Computed values

Q: What does hybrid DFT (HSE06) give for C2H4N6O2 (C2/c, no. 15)?
A: The theoretical least direct gap is 2.85 eV and the theoretical band gap with spin-orbit coupling is 2.80 eV.

Q: What does DFT (r2SCAN) give for TaFe4Pt (F-43m)?
A: The magnetisation is 1.37 T and the spin polarisation at Fermi level is 22 %.

Task: estimate the r2SCAN+rVV10 shifted to the HSE06 gap result for Tl3SmSb2Se6 (C2/m, no. 12).
Answer: refractive index at long wavelengths 3.72, electronic permittivity 13.8, refractive index at 589 nm 5.02, birefringence at long wavelengths 0.061, birefringence at 589 nm 0.135 and onset of direct absorption at 1 per μm 1.57 eV

Q: What does DFT (r2SCAN) give for Pd7GaTe2 (palladium gallium telluride) (I4/mmm, no. 139)?
A: The electrons per atom (filled shells, Te 5s) is 1.7, the band centre from the Fermi level (filled shells, Te 5s) is -12.81 eV, the electrons per atom (filled shells, Te 5p) is 4.1 and the band centre from the Fermi level (filled shells, Te 5p) is -4.77 eV.